DFT results

rev-vdW-DF2 gives the band of the rock of CH3 bonded to three Mo (mixed with the torsion of CH3 bonded to three Mo; the lower in wavenumber of 2 such; one mode per cell) at the reacting site after the step AlMe3 → AlMe2* + Me* on clean Mo(110) (supercell cross-section 1.1 nm²) (remark: not checked against measurements; the product may have lower forms) an infrared intensity I⊥ (per cell, field perpendicular to the surface plane) of 0.0 km/mol.

r2SCAN+rVV10 predicts that the band of the umbrella of CH3 bonded to In (2 modes per cell) at the reacting site after the step O-SiMe3* + InMe3 → O-InMe2* + SiMe4 (earlier: SiMe3(NMe2) binds at O-H and loses NMe2 as HNMe2) on OH-terminated α-cristobalite SiO₂(101) with 4.9 single Si-OH groups per nm² (supercell cross-section 1.6 nm²) (remark: not checked against measurements; the product may have lower forms) has an infrared intensity I⊥ (per cell, field perpendicular to the surface plane) of 1.1 km/mol.

DFT (PBEsol) gives the band of the wag of NH2 bonded to Hf and Si (the 2nd highest in wavenumber of 3 such; one mode per cell) at the reacting site after the step N-H* + HfCl4 → N-HfCl3* + HCl on β-Si3N4(0001) with 6.0 NH2 and 6.0 NH per nm² (1.5 nm² cell) (remark: not checked against measurements; the product may have lower forms; rough, from few k-points) an in-plane infrared intensity Ix + Iy per cell of 510 km/mol.

rev-vdW-DF2 gives the band of the N-C stretch of CH2 bonded to C and N (mixed with the N-C stretch of CH3 bonded to N; the higher in wavenumber of 2 such; 3 modes per cell) at the reacting site after the step N-H* + Hf(NEtMe)4 → N-Hf(NEtMe)3* + HNEtMe on Si(100)-(2×1) with 0.5 ML NH₂ and 0.5 ML H (one of each on every dimer, NH₂ all on one side of the row) (supercell cross-section 1.2 nm²) (remark: not checked against measurements; the product may have lower forms) an infrared intensity I⊥ (per cell, field perpendicular to the surface plane) of 9.2 km/mol.

rev-vdW-DF2 predicts that the band of the Hf-Cl stretch of Cl bonded to Hf (the higher in wavenumber of 2 such; one mode per cell) at the reacting site before the step O-H* + O-HfCl3* → (O)2HfCl2* + HCl (earlier: HfCl4 binds at O-H and loses Cl as HCl; one surface proton had also moved) on hydroxylated m-HfO₂(001) (7.6 μ-OH per nm²) (supercell cross-section 1.1 nm²) (remark: not checked against measurements) has an infrared intensity I⊥ (per cell, field perpendicular to the surface plane) of 30 km/mol.

rev-vdW-DF2 predicts that the band of the rock of CH3 bonded to three Ru (the lower in wavenumber of 2 such; one mode per cell) at the reacting site after the step GaMe3 → GaMe2* + Me* on clean Ru(0001) (supercell cross-section 1.0 nm²) (remark: not checked against measurements; the product may have lower forms) has an infrared intensity I⊥ (per cell, field perpendicular to the surface plane) of 0.0 km/mol.

DFT (PBEsol) predicts that the band of the Al-O stretch of OH bonded to two Al (one mode per cell) at the reacting site after the step O-H* + SiMe3Cl → O-SiMe3* + HCl on (0001)-oriented α-Al₂O₃ with a hydroxylated surface (15.3 bridging OH sites/nm²) (supercell cross-section 1.4 nm²) (remark: not checked against measurements; the product may have lower forms; less sure, as it couples to atoms that were held) has an infrared intensity I⊥ (per cell, field perpendicular to the surface plane) of 3.1 km/mol.

r2SCAN+rVV10 gives the band of the rock of CH3 bonded to Si (mixed with the antisymmetric Si-C stretch of CH3 bonded to Si; the 2nd highest in wavenumber of 3 such; 2 modes per cell) at the reacting site before the step Cl* + SiMe3* → SiMe3Cl (earlier: SiMe3Cl dissociates at its bond to Cl) on bare Ir(111) (1.0 nm² cell) (remark: not checked against measurements) an infrared intensity I⊥ (per cell, field perpendicular to the surface plane) of 0.0 km/mol.

r2SCAN+rVV10 gives the band of the Si-H stretch of SiH bonded to three Rh (one mode per cell) at the reacting site after the step SiH2Cl* → SiH2* + Cl* (earlier: SiH2Cl2 dissociates at its bond to Cl) on clean Rh(111) (supercell cross-section 1.0 nm²) (remark: not checked against measurements; the product may have lower forms) an infrared intensity I⊥ (per cell, field perpendicular to the surface plane) of 31 km/mol.

DFT (PBEsol) predicts that the band of the O-H stretch of OH bonded to two Zn (one mode per cell) at the reacting site after the step O-H* + O-SiH2(NEt2)* → (O)2SiH2* + HNEt2 (earlier: SiH2(NEt2)2 binds at O-H and loses NEt2 as HNEt2) on amorphous InGaZnO4 with 6.9 OH per nm² (1.2 nm² cell) (remark: not checked against measurements; one small patch, and a learned potential made the glass; the product may have lower forms) has an infrared intensity I⊥ (per cell, field perpendicular to the surface plane) of 19 km/mol.

rev-vdW-DF2 predicts that the band of the antisymmetric P-H stretch of PH2 bonded to Si (one mode per cell) at the reacting site after the step PH3(g) → PH2* + H* (at the two atoms of one dimer (bare Si and bare Si)) on Si₀.₂₅Ge₀.₇₅(001)-2×1 (clean) (supercell cross-section 2.5 nm²) (remark: not checked against measurements; the product may have lower forms) has an infrared intensity I⊥ (per cell, field perpendicular to the surface plane) of 2.9 km/mol.

DFT (PBEsol) predicts that the band of the rock of CH2 bonded to C and N (mixed with the rock of CH3 bonded to C; the lower in wavenumber of 2 such; 4 modes per cell) at the reacting site after the step Hf(NEtMe)4 → Hf(NEtMe)3* + NEtMe* on pristine Ge(100) in the p(2×2) asymmetric-dimer structure (supercell cross-section 1.3 nm²) (remark: not checked against measurements; another conformer than in r2SCAN+rVV10; the product may have lower forms) has an infrared intensity I⊥ (per cell, field perpendicular to the surface plane) of 0.5 km/mol.